Calculated properties

compound  theory  remark  result
loss of a C atom from CCHCH(O)CHCCC* to the Ru(10-11) surface, leaving CCHCH(O)CHCC* + C*  harmonic transition-state theory on RPBE//rev-vdW-DF2  -  log10(k_f/s⁻¹) at 200 °C -1.2; log10(k_f/s⁻¹) at 300 °C 1.4; log10(k_f/s⁻¹) at 400 °C 3.2; log10 of the backward rate constant in site⁻¹ s⁻¹ at 300 °C and unit coverages -5.8
dissociation of adsorbed BH2F into adsorbed BH2 and F on Mo(111)  harmonic transition-state theory on rev-vdW-DF2  this method missed its lab check on barriers  log10(k_f/s⁻¹) at 200 °C 12.2; log10(k_f/s⁻¹) at 300 °C 12.3; log10(k_f/s⁻¹) at 400 °C 12.5; log10 of the backward rate constant in site⁻¹ s⁻¹ at 300 °C and unit coverages 6.0; log10 of the reaction probability per gas-surface collision at 300 °C 0.0
MoOBr* → MoO* + Br* on the Si-terminated Mo3Si(110) surface  harmonic transition-state theory on rev-vdW-DF2  this method missed its lab check on barriers  log10(k_f/s⁻¹) at 200 °C 5.9; log10(k_f/s⁻¹) at 300 °C 7.1; log10(k_f/s⁻¹) at 400 °C 7.9; log10 of the backward rate constant in site⁻¹ s⁻¹ at 300 °C and unit coverages 11.8
the reaction SiHCl2* → SiCl2* + H* on Rh(211)  harmonic transition-state theory on RPBE//rev-vdW-DF2  the saddle is mainly another motion than the bond's breaking  log10(k_f/s⁻¹) at 200 °C 9.6; log10(k_f/s⁻¹) at 300 °C 10.1; log10(k_f/s⁻¹) at 400 °C 10.5; log10 of the backward rate constant in site⁻¹ s⁻¹ at 300 °C and unit coverages 3.3
elementary step SiBrCl* + * → SiBr* + Cl* on C54-TiSi2(111) with Si termination  harmonic transition-state theory on rev-vdW-DF2  this method missed its lab check on barriers; the saddle has no imaginary mode on a rigid slab; the surface itself rearranges  log10(k_f/s⁻¹) at 200 °C 7.2; log10(k_f/s⁻¹) at 300 °C 8.1; log10(k_f/s⁻¹) at 400 °C 8.7; log10 of the backward rate constant in site⁻¹ s⁻¹ at 300 °C and unit coverages 9.0
surface reaction CHCHCHCHC(ads) + O(ads) → CHCCHCHC(ads) + OH(ads) on Ni(111)  harmonic transition-state theory on RPBE//rev-vdW-DF2  a much lower path may exist  log10 of the forward rate constant in s⁻¹ at 200 °C, per site at unit coverages -0.5; log10 of the forward rate constant in s⁻¹ at 300 °C, per site at unit coverages 2.0; log10 of the forward rate constant in s⁻¹ at 400 °C, per site at unit coverages 3.7; log10 of the backward rate constant in site⁻¹ s⁻¹ at 300 °C and unit coverages 0.2
CH3NH* → CH2NH* + H* on the Al-terminated Al3Ti(110) surface  harmonic transition-state theory on RPBE//rev-vdW-DF2  -  log10(k_f/s⁻¹) at 200 °C -4.3; log10(k_f/s⁻¹) at 300 °C -1.4; log10(k_f/s⁻¹) at 400 °C 0.7; log10 of the backward rate constant in site⁻¹ s⁻¹ at 300 °C and unit coverages 8.3
the reaction cyclo[CH(SiI)CHCHCHCH]* → cyclo[CH(Si)CHCHCHCH]* + I* on Co/Si-terminated CoSi(100)  harmonic transition-state theory on rev-vdW-DF2  this method missed its lab check on barriers  log10(k_f/s⁻¹) at 200 °C 4.8; log10(k_f/s⁻¹) at 300 °C 6.3; log10(k_f/s⁻¹) at 400 °C 7.4; log10 of the backward rate constant in site⁻¹ s⁻¹ at 300 °C and unit coverages 8.6
the reaction SiCl3CH2CHCH2* → SiCl2CH2CHCH2* + Cl* on Si-terminated CoSi2(111)  harmonic transition-state theory on optB88-vdW//rev-vdW-DF2  the same calculation in rev-vdW-DF2 missed its lab check on barriers  log10(k_f/s⁻¹) at 200 °C 1.7; log10(k_f/s⁻¹) at 300 °C 3.6; log10(k_f/s⁻¹) at 400 °C 4.9; log10 of the backward rate constant in site⁻¹ s⁻¹ at 300 °C and unit coverages -2.3; log10 of the reaction probability per gas-surface collision at 300 °C -9.7
the reaction Ta(NH)Cl* + H* → Ta(NH)* + HCl* on N-terminated ε-TaN(10-11)  harmonic transition-state theory on rev-vdW-DF2  this method missed its lab check on barriers; freeing the products takes more than this barrier; probably too high; only an estimate, as no saddle converged; a reactant or product has no intact minimum  log10 of the forward rate constant in s⁻¹ at 200 °C, per site at unit coverages -18.5; log10 of the forward rate constant in s⁻¹ at 300 °C, per site at unit coverages -12.8; log10 of the forward rate constant in s⁻¹ at 400 °C, per site at unit coverages -8.9
Al(N(CH3)3)* → Al* + N(CH3)3* on the Ir(111) surface  harmonic transition-state theory on RPBE//rev-vdW-DF2  -  log10(k_f/s⁻¹) at 200 °C -0.9; log10(k_f/s⁻¹) at 300 °C 1.6; log10(k_f/s⁻¹) at 400 °C 3.3; log10 of the backward rate constant in site⁻¹ s⁻¹ at 300 °C and unit coverages 11.8
dissociation of adsorbed SiHOH into adsorbed SiOH and H on W(110)  harmonic transition-state theory on optB88-vdW//rev-vdW-DF2  the same calculation in rev-vdW-DF2 missed its lab check on barriers  log10(k_f/s⁻¹) at 200 °C 12.8; log10(k_f/s⁻¹) at 300 °C 12.8; log10(k_f/s⁻¹) at 400 °C 12.9; log10 of the backward rate constant in site⁻¹ s⁻¹ at 300 °C and unit coverages 9.3
reaction O2* → 2 O* on Si-terminated hexagonal MoSi2(10-11)  harmonic transition-state theory on RPBE//rev-vdW-DF2  it probably has a faster way to split  log10(k_f/s⁻¹) at 200 °C 13.0; log10(k_f/s⁻¹) at 300 °C 13.0; log10(k_f/s⁻¹) at 400 °C 13.0; log10 of the reaction probability per gas-surface collision at 300 °C 0.0
reaction Al(N(CH3)2)2I* → Al(N(CH3)2)I* + N(CH3)2* on Al-terminated θ-CuAl2(001)  harmonic transition-state theory on r2SCAN+rVV10//rev-vdW-DF2  the same calculation in rev-vdW-DF2 missed its lab check on barriers  log10(k_f/s⁻¹) at 200 °C 1.6; log10(k_f/s⁻¹) at 300 °C 3.8; log10(k_f/s⁻¹) at 400 °C 5.2; log10 of the backward rate constant in site⁻¹ s⁻¹ at 300 °C and unit coverages 4.0; log10 of the reaction probability per gas-surface collision at 300 °C 0.0